Simulation summary

| Crystal | Space group | Case | Functional | Remark | Result |
|---|---|---|---|---|---|
| Ga3AlP4 | P-43m | K on Al's site, an ordered alloy | DFT-HSE06 | - | highest stable charge 1 e; lowest stable charge -2 e |
| ordered GeSe0.25S0.75 | P-1, No. 2 | bismuth-on-sulfur substitution, an ordered alloy, on the 2i site with 3 Ge neighbours at a mean 2.43 Å | DFT-HSE06 | not checked against measurements | highest stable charge 1 e; lowest stable charge -1 e |
| ordered ZnSe0.25S0.75 | P-43m, No. 215 | tantalum-on-zinc substitution, an ordered alloy | r2SCAN with HSE06 band edges | - | highest stable charge 3 e; lowest stable charge -1 e |
| ordered AlSb0.5As0.5 | P-4m2, No. 115 | interstitial nitrogen atom, an ordered alloy | DD-RSH-CAM | a lower state may be missing; this method missed its lab check | highest stable charge 1 e; lowest stable charge -3 e |
| cristobalite-like GeSe2 | I-42d, No. 122 | interstitial nitrogen atom | r2SCAN+rVV10 with HSE06 band edges | a lower state may be missing; a further charge may be stable | highest stable charge 1 e; lowest stable charge -1 e |
| rhombohedral Bi2Se3 | R-3m | interstitial Cu | DFT-HSE06 | a lower state may be missing; this method missed its lab check | highest stable charge 1 e; lowest stable charge 0.00 e |
| β-Si3N4 | - | barium-on-silicon substitution | DD-RSH-CAM | a further charge may be stable | highest stable charge 1 e; lowest stable charge -2 e |
| cubic perovskite SrTiO3 | - | niobium-on-strontium substitution | DD-RSH-CAM | a further charge may be stable | highest stable charge 3 e; lowest stable charge 0.00 e |
| zinc-blende AlP | - | boron-on-phosphorus substitution | r2SCAN with HSE06 band edges | - | highest stable charge 1 e |
| bromellite (BeO) | - | selenium-on-oxygen substitution | DD-RSH-CAM | a further charge may be stable; the carriers may be the host's own; a charge may not be stable | highest stable charge 6 e |
| Si | - | substitutional palladium | DFT-HSE06 | - | highest stable charge 1 e |
| ordered In0.5Al0.5P | P-4m2, No. 115 | palladium-on-indium substitution | r2SCAN with HSE06 band edges | - | highest stable charge 1 e; lowest stable charge -2 e |